| Formula | Case | Functional | Remark | Charge-state transition level (+/0) under the CBM [eV] | Charge-state transition level (+/0) referenced to the VBM [eV] |
|---|---|---|---|---|---|
| N_O in a-InGaZnO₄ | at an O site originally bonded to Ga at 1.85 Å, Ga at 1.86 Å, Zn at 2.11 Å | DD-PBE0 | a learned potential made the glass; not checked against measurements, and a related check on crystals missed; a single hole may be bound too weakly; one site in one model; includes a lasting rearrangement of the glass | 1.06 | 2.27 |